Simulation summary

According to DFT-HSE06, Ag on Si's site in alpha-quartz SiO2 (P3221) has a highest stable charge state of 2 e and a minimum stable charge state of -3 e.
At the ωB97X-D3(BJ) level, the product complex of the gas-phase abstraction Mo(PhEt)2 + OH → Mo(cyclo[C(CHCH3)CHCHCHCHCH])(PhEt) + H2O (doublet; PhEt: ethylbenzene) shows a C-H internuclear distance for the bond broken in going from reactants to products of 2.21 Å, a MBO(C–H) for the bond broken during the reaction of 0.07, a r(O–H) for the bond made in the reaction of 0.98 Å and a Mayer bond order (MBO) of the O–H bond created during the reaction of 0.95.
According to DFT-r2SCAN, N at the asymmetric 31° grain boundary (-5 -3 4)/(-3 2 1) in θ-CuAl2 (energetically lowest configuration sampled, 3.63 solute atoms per square nanometre) (remark: the solute changed the boundary's structure) has a minimum N-Al distance of 1.82 Å and an average Voronoi volume of the N solute atoms of 10.6 Å3.
At the DFT-r2SCAN level, Cu (#225) (uniaxial tension along [111] superimposed on a constant hydrostatic pressure of 8 GPa, other stress components relaxed, stress and strain relative to the hydrostatic state) (remark: past the first instability in r2SCAN) shows an interatomic distance for the most elongated Cu–Cu neighbor pair under 12.5% tensile strain of 2.684 Å, an interatomic distance for the most elongated Cu–Cu neighbor pair under 15% tensile strain of 2.726 Å, an interatomic distance for the most elongated Cu–Cu neighbor pair under 17.5% tensile strain of 2.767 Å, an interatomic distance for the most elongated Cu–Cu neighbor pair under 20% tensile strain of 2.810 Å, an interatomic distance for the most elongated Cu–Cu neighbor pair under 22.5% tensile strain of 2.853 Å and an interatomic distance for the most elongated Cu–Cu neighbor pair under 25% tensile strain of 2.896 Å.
According to r²SCAN ΔSCF on r²SCAN+rVV10 geometries, a B atom (in B2H5; bonded to 3 H and B, and to N of the surface; one of 2 alike) of the adsorbed product of the step N-H* + B2H6 → N-B2H5* + H2 on NH₂/NH-terminated β-Si₃N₄(0001) with 6.0 NH₂ nm⁻² and 6.0 NH nm⁻² (0.67 nm⁻² coverage) (remark: not checked against measurements; the product may have lower forms) has a B 1s binding energy shift relative to B bonded to 4 H and B in gas-phase B₂H₆ of -3.13 eV, an initial-state contribution to the B 1s core-level shift relative to B bonded to 4 H and B in gas-phase B₂H₆ of -1.54 eV and a ΔBE_final-state(B 1s) vs. B bonded to 4 H and B in B₂H₆(g) of -1.59 eV.
According to RPBE on rescaled r²SCAN geometries, a free-standing 0.44 nm thick (100) film of RuSi (Pm-3m) (3 atomic layers, both faces Si-terminated) has a density of states at the Fermi level of 0.441 states/(eV atom).
At the ωB97M-V//ωB97X-D3(BJ) level, the gas-phase dissociative ionization e⁻ + MnMe(CO)3 → Mn(CO)3⁺ + CH3 + 2 e⁻ (remark: not checked against measurements; a ground state's spin is unsure) shows a 0 K thermochemical limit for the reaction of 8.37 eV.
According to a collision-limit estimate on r²SCAN-D4//PBE0-D3(BJ), the gas-phase reaction ZnH(SH) → ZnH + SH (remark: not checked against measurements) has a log10 of the upper limit to the high-pressure-limit rate constant (s⁻¹) at 200 °C of -22.4, a log10 of the upper limit to the high-pressure-limit rate constant (s⁻¹) at 300 °C of -15.6 and a log10 of the upper limit to the high-pressure-limit rate constant (s⁻¹) at 400 °C of -10.9.
According to r²SCAN+rVV10, an isolated slab of 6 cation layers cut parallel to the (-201) plane of β-Ga₂O₃ (space group C2/m) (orientation referred to a 12.2 Å × 3.0 Å × 5.8 Å cell, 2×1 periodic cell, after adsorption of 1 H₂O per 45 Å² on each face) (remark: not checked against measurements) has a ⟨M–O⟩ bond length of 3-coordinated surface O atoms of 1.89 Å, an average net atomic charge (Bader) of surface oxygen with 3 cation neighbors of -1.28 e, a mean metal–ligand bond length of surface OH species attached to 1 metal centre of 1.79 Å, a mean Bader charge qB of surface OH ligands bound to 1 metal centre of -0.64 e, an average M–OH bond length for surface OH coordinated to 3 cations of 2.07 Å and a mean QTAIM charge of surface OH with 3 nearest-neighbour cations of -0.64 e.
At the PBEsol on HSE06 geometries level, Sn on Si's site in Si2N2O (Cmc21) (charge -1, spin 1/2, about C1 symmetry, nucleus: N with 2 Si at 1.68 to 1.69 Å and 1 Sn at 2.05 Å, 2.05 Å from the atom with the most spin) (remark: this charge is never the stable one) shows an isotropic hyperfine parameter A_iso of ¹⁴N of 21.6 MHz, a nitrogen-14 anisotropic hyperfine parameter (A∥ − a)/2 of 2.47 MHz, a ¹⁴N nuclear quadrupole coupling constant of -1.93 MHz and a Voronoi spin population of the atom of 0.053 electrons.
At the DFT-r2SCAN level, a Ga atom (with a share of the trapped electrons; neighbours O at 1.85, 1.86 and 1.93 Å; nearest metal Zn at 2.55 Å; 3.03 Å from the defect) at interstitial H (charge -1; as a hydroxyl; nearest metals Zn at 2.5 Å, Zn at 2.5 Å, Ga at 2.7 Å, In at 2.9 Å and Ga at 3.0 Å) in InGaZnO₄ in the amorphous phase (remark: such values missed their lab check; a learned potential made the glass; it may ionize in a larger cell; metals trap two of the electrons, and in HSE06 such forms are almost never as stable as charge +1) shows a ⁷¹Ga C_Q of 13.6 MHz and an electric-field-gradient (EFG) asymmetry η of 0.61.
According to r²SCAN-D4/SMD//B3LYP-D4 with 12 explicit outer waters, the aqueous equilibrium [Fe(NH3)2(H2O)4]³⁺ + NH3 ⇌ [Fe(NH3)3(H2O)3]³⁺ + H2O (remark: the same calculation in ωB97M-V/SMD missed its lab check; the method's mean absolute error on like measurements is 1.9 log units) has a log K for binding at 25 °C of 0.5.